First-principles data

The etch step (*Si)GeH3 → *SiH + GeH2(g) (GeH2 leaving; once the site has reacted with 2 H2) on Si0.5Ge0.5(100)-2×1 with one H saturating the dangling bond of each dimer atom (reactant geometry at the Ge center: r(Ge-H) = 1.53, 1.53, 1.54 Å, r(Ge-Si) = 2.40 Å, the 1.53 and 2.40 Å bonds both dissociate, in-plane cell area 1.22 nm²) was studied in HSE06-D3(BJ)//r2SCAN+rVV10 (remark: its k-points omit Γ, so the gap may be too wide; one random arrangement of the alloy), where its computed HOMO–LUMO gap of the thin slab before the step, including surface states equals 2.21 eV, its HOMO level of the slab before the etch step (E_vac = 0) equals -5.32 eV and its slab LUMO energy vs. vacuum before the reaction step equals -3.11 eV. Within HSE06-D3(BJ)//r2SCAN+rVV10, the etch step (*N)3Si(OH) + H2O(g) + H2O(g) → (*N)2Si(OH)2 + *NH + H2O(g) (H2O breaking the Si-N back bond, with a second H2O as the proton's relay) on amorphous Si3N4 with NH2 and NH surface densities of 4.3 and 4.3 nm⁻² (at the Si atom initially bonded to one O (1.65 Å) and three N (1.74, 1.75, 1.77 Å), 1.75 Å bond cleaved, 1.16 nm² surface cell) (remark: one patch of a glass that a learned potential made; one site of one small amorphous model; the surface is metastable, as it has a lower form) is found to have a computed HOMO–LUMO gap of the thin slab before the step, including surface states of 4.46 eV, a HOMO level of the slab before the etch step (E_vac = 0) of -5.33 eV, a slab LUMO energy vs. vacuum before the reaction step of -0.87 eV and a computed energy gap E_g of the thin slab with its surface states at the transition state of 4.43 eV. Within r2SCAN+rVV10, the reaction O-AlBr2* + H2O → O-AlBr(OH)* + HBr (co-reactant's ligand exchange; following O-H* + AlBr3 → O-AlBr2* + HBr; the grafted Al is bonded to one O and one OH of the surface) on low-cristobalite SiO2(101) carrying 4.9 single (Q³) SiOH groups per 100 Å² (simulation cell of area 1.63 nm²) (remark: the saddle covers only part of the step) is found to have a computed band gap E_g of the thin slab with surface states at the transition-state geometry of 4.89 eV. The etch step (*NH)(*O)SiF2 + HF(g) + NH3(g) → (*NH)SiF3 + *OH + NH3(g) (HF breaking the Si-O back bond, with NH3 as the proton's relay; once the site has reacted with 1 HF) on a-Si2N2O slab carrying 1.7 NH2, 3.4 OH and 3.4 NH per nm² of surface (reactive Si, pre-reaction bond lengths F 1.58, F 1.60, O 1.62, N 1.68 Å, 1.62 Å bond broken, 1.18 nm² supercell) was studied in HSE06-D3(BJ)//r2SCAN+rVV10 (remark: its edge-sharing tetrahedra may be unusually reactive; one patch of a glass that a learned potential made; one site of one small amorphous model; the surface is metastable, as it has a lower form), where its computed thin-slab E_gap incl. surface states after reaction and desorption of any volatile product equals 5.29 eV, its slab HOMO energy vs. vacuum after reaction, with any gas-phase product removed equals -6.68 eV and its E_LUMO of the reacted slab (E_vac = 0, any gas product removed) equals -1.40 eV. Within HSE06-D3(BJ)//r2SCAN+rVV10, the etch step (*Si)(*SiH)SiF2 + F2(g) → (*Si)SiF3 + *SiHF (F2 breaking the Si-Si chain bond; once the site has reacted with 1 HF) on H-terminated Si(110) (one H per surface Si atom) (in-plane cell area of 1.25 nm²) (remark: its k-points omit Γ, so the gap may be too wide) is found to have a computed HOMO–LUMO gap of the thin slab before the step, including surface states of 2.49 eV, a HOMO level of the slab before the etch step (E_vac = 0) of -5.75 eV and a slab LUMO energy vs. vacuum before the reaction step of -3.26 eV. Within HSE06-D3(BJ)//r2SCAN+rVV10, the reaction O-H* + ZrI4 → O-ZrI3* + HI (first ligand exchange) on hydroxylated α-Al2O3(0001) surface bearing 15.3 bridging OH per nm² (simulation cell of area 1.37 nm²) is found to have a computed HOMO–LUMO gap of the thin slab before reaction (including surface states) of 5.65 eV, an E_HOMO (slab, vs. vacuum, before reaction) of -6.32 eV, an energy of the slab's lowest unoccupied state relative to the vacuum level before reaction of -0.67 eV, a computed band gap E_g of the thin slab with surface states at the transition-state geometry of 3.28 eV, a computed E_gap (thin slab, incl. surface states, after reaction, any gas product removed) of 3.86 eV and a slab HOMO energy vs. vacuum after reaction (any gas-phase product removed) of -7.02 eV. The reaction AsH2* + H* → AsH* + H2(g) (elimination from an adsorbed fragment; the group's H leaves with the other site's H) at two bonded surface atoms (Ga-AsH2 and P-H) on otherwise adsorbate-free GaP(110) (simulation cell of area 1.25 nm²) was studied in HSE06-D3(BJ)//r2SCAN+rVV10 (remark: its k-points omit Γ, so the gap may be too wide), where its computed HOMO–LUMO gap of the thin slab before reaction (including surface states) equals 2.37 eV, its E_HOMO (slab, vs. vacuum, before reaction) equals -6.03 eV, its energy of the slab's lowest unoccupied state relative to the vacuum level before reaction equals -3.66 eV, its computed band gap E_g of the thin slab with surface states at the transition-state geometry equals 1.86 eV, its computed E_gap (thin slab, incl. surface states, after reaction, any gas product removed) equals 2.19 eV and its slab HOMO energy vs. vacuum after reaction (any gas-phase product removed) equals -5.88 eV. Within HSE06-D3(BJ)//r2SCAN+rVV10, the etch step *GeF + HF(g) → *GeF-F + H (on 1 O) (HF splitting its H-F bond; once the site has reacted with 1 HF) on bare rutile GeO2(110) (1.07 nm² cell) (remark: other bonds change too; sensitive to the slab's thickness) is found to have a computed energy gap E_g of the thin slab with its surface states at the transition state of 3.47 eV. Within r2SCAN+rVV10, the etch step (*C)3Si• + NF3(g) → (*C)3SiF + NF2(g) (the dangling bond taking F from NF3) on 4H-SiC(0001), with one H on each top Si atom (0.98 nm² cell) (remark: on the hexagonally stacked one of this polytype's two terraces) is found to have a computed HOMO–LUMO gap of the thin slab before the step, including surface states of 1.74 eV, a computed energy gap E_g of the thin slab with its surface states at the transition state of 1.49 eV and a computed thin-slab E_gap incl. surface states after reaction and desorption of any volatile product of 2.82 eV. A neutral S atom on C's site in (11-20)-oriented 4H-SiC with its surface capped by H atoms (simulation cell of area 1.07 nm²) was studied in HSE06-D3(BJ)//r2SCAN+rVV10 (remark: includes a rearrangement of the surface; its k-points omit Γ, so the gap may be too wide), where its computed gap of the thin slab with its surface states (with S in the fourth atomic layer) equals 1.38 eV, its highest occupied level of the slab (with S in the fourth atomic layer, relative to vacuum) equals -3.22 eV, its lowest unoccupied level of the slab (with S in the fourth atomic layer, relative to vacuum) equals -1.84 eV, its computed gap of the thin slab with its surface states (with S in the fifth atomic layer) equals 1.38 eV, its highest occupied level of the slab (with S in the fifth atomic layer, relative to vacuum) equals -3.22 eV and its lowest unoccupied level of the slab (with S in the fifth atomic layer, relative to vacuum) equals -1.84 eV. Within r2SCAN+rVV10, the etch step (*Ge)GeF3 + HF(g) → *GeH + GeF4(g) (HF breaking the last Ge-Ge back bond) on H-terminated Ge(111) (one H per surface Ge atom) (in-plane cell area of 1.25 nm²) (remark: its k-points omit Γ, so the gap may be too wide) is found to have a computed HOMO–LUMO gap of the thin slab before the step, including surface states of 1.48 eV, a computed energy gap E_g of the thin slab with its surface states at the transition state of 1.49 eV and a computed thin-slab E_gap incl. surface states after reaction and desorption of any volatile product of 1.49 eV. The etch step *AsH + HF(g) → F (on 1 In) + *AsH-H (HF splitting its H-F bond; once the site has reacted with 1 HF) on bare (110)-oriented InAs substrate (in-plane cell area of 1.57 nm²) was studied in HSE06-D3(BJ)//r2SCAN+rVV10 (remark: its k-points omit Γ, so the gap may be too wide; the saddle covers only a later part of the step), where its computed energy gap E_g of the thin slab with its surface states at the transition state equals 2.03 eV. The etch step *OH + *OH → *O + H2O(g) (H2O forming from OH and a neighbouring OH; once the site has reacted with 2 HBr) on bare WZ ZnO (10-10) surface (in-plane cell area of 1.34 nm²) was studied in HSE06-D3(BJ)//r2SCAN+rVV10 (remark: the initial surface may have a lower form), where its computed HOMO–LUMO gap of the thin slab before the step, including surface states equals 2.54 eV, its HOMO level of the slab before the etch step (E_vac = 0) equals -6.94 eV and its slab LUMO energy vs. vacuum before the reaction step equals -4.40 eV. The reaction O-H* + MgCp2 → O-Mg(C5H5)* + CpH (first ligand exchange) on hydroxylated monoclinic HfO2(-111), with 2.3 terminal OH and 2.3 bridging OH per nm² (simulation cell of area 1.31 nm²) was studied in r2SCAN+rVV10 (remark: other bonds change too), where its computed band gap E_g of the thin slab with surface states at the transition-state geometry equals 3.68 eV.